| Crystal | Symmetry | System | Functional | Remark | Result |
|---|---|---|---|---|---|
| amorphous Ga-Zn oxide (Ga:Zn = 2:1) | - | Zn atom (bonded to 5 O; to 6 O without the defect; 3.01 Å from the defect) at an O vacancy holding two H (charge 0; as two H on metals; the missing O was bonded to 2 Ga and 2 Zn; nearest metals Ga at 2.2 Å, Ga at 2.4 Å, Zn at 2.5 Å, Zn at 2.6 Å and Ga at 3.6 Å) | r2SCAN meta-GGA | not checked against measurements; a learned potential made the glass; with the core hole its sign may differ | initial-state Zn 1s binding energy relative to the average for zinc in the defect-free film 0.14 eV; initial-state ΔBE(Zn 1s) vs. the same atom without the defect 0.11 eV |
| amorphous mixed oxide of indium, gallium and zinc in the atomic proportions 1:2:1 | - | O atom (of a hydroxyl; neighbours Ga at 1.89 Å (which has 4 O), Ga at 1.99 Å (5 O); H at 0.980 Å; 0.98 Å from the defect) at interstitial H (charge -1; as a hydroxyl; nearest metals Ga at 2.4 Å, Ga at 2.4 Å, In at 2.8 Å, Ga at 2.9 Å and Ga at 3.0 Å) | LAK on r2SCAN geometries | such values missed their lab check; a learned potential made the glass; it may ionize in a larger cell; metals trap two of the electrons, and in HSE06 such forms are almost never as stable as charge +1; includes a lasting rearrangement of the glass | ¹⁷O quadrupole coupling constant (C_Q) 7.87 MHz; asymmetry parameter of the nuclear quadrupole interaction 0.49 |
| InGaZnO4 in the amorphous phase | - | Zn atom (with a share of the trapped electrons; neighbours O at 2.08, 2.08, 2.08 and 2.30 Å; nearest metal Zn at 2.53 Å; 1.79 Å from the defect) at an O vacancy with one H 3.5 Å away (charge -1; as H on metal; the missing O was bonded to 3 In and 1 Zn; the metals nearest to the vacant site are Zn at 1.5 Å, Zn at 1.7 Å, Zn at 1.8 Å, Zn at 2.4 Å and Zn at 3.2 Å) | LAK ΔSCF on r2SCAN geometries | not checked against measurements; a learned potential made the glass; metals trap two of the electrons, and in HSE06 such forms are almost never as stable as charge +1; includes a lasting rearrangement of the glass; without the cell's charged background, about 0.2 eV higher per unit of positive charge | ΔE_B(Zn 2p) with respect to the pristine-film Zn average -0.05 eV |
| amorphous In-Ga-Zn oxide (In:Ga:Zn = 3:2:1) | - | O atom (neighbours Zn at 1.96 Å (which has 4 O), In at 1.99 Å (4 O), In at 2.07 Å (5 O)), defect-free, quenched sample 2, 1 eV broadening, energy scale calibrated to ZnO's measured peak | r2SCAN with a full core hole | not checked against measurements; a learned potential made the glass | O K-edge absorption intensity at the top of peak 1 of 3 (as a cross section) 0.66 Mb; σ_peak (O K-edge, 2nd of 3 peaks) 0.99 Mb; O K-edge NEXAFS cross section at the 3rd of 3 maxima 0.35 Mb |
| HI adsorbed on the I-precovered (4.9 nm⁻²), Al/Ir-terminated IrAl(110) surface | - | 1.02 nm² cell | r2SCAN+rVV10//rev-vdW-DF2 | the same calculation in rev-vdW-DF2 missed its lab check on clean surfaces | adsorption energy (negative values indicate binding) -0.61 eV; change in adsorption energy relative to the clean surface (positive = weaker binding) 0.14 eV |
| tetragonal (P42/nmc) Hf0.5Zr0.5O2 with Sc on 12.5% of the cation sites and compensating vacancies on 3.12% of the O sites | - | clamped to the polar phase's (001) plane at 0% biaxial strain, in its own lowest orientation, one quasi-random Hf14Zr14Sc4O62 cell | r2SCAN meta-GGA | the same calculation in r2SCAN+rVV10 missed its lab check; the tetragonal cell has distorted in this method | ΔE relative to the polar Pca2_1 film 12.6 meV per formula unit |
| BP (boron phosphide) | F-43m, no. 216 | O solute atom at an P lattice site, coherent TB on (111),, a rotation twin, charge +1 | r2SCAN meta-GGA | - | Bader charge on O at the site closest to the fault plane -1.50 e; d_min(O–X) at the site nearest the fault plane, X = any neighboring atom 1.658 Å; Bader charge of O far from the fault -1.50 e; distance between O and its closest neighboring atom, far from the fault 1.668 Å |
| second transition state in the aqueous cleavage of the Si-N bond of Si(OSiH3)3-NHSiH3 (a cluster model of silicon oxynitride) by water (helped by NH3) | - | 3 further explicit waters, etchant at 1 mol/L, associative path; at this point: H transfer | ωB97M-V/SMD//B3LYP-D4 | - | Wiberg index of the scissile Si–N bond to the leaving group 0.78; IAO charge on the central Si atom 1.80 e; IAO partial charge of the leaving nitrogen atom -1.17 e |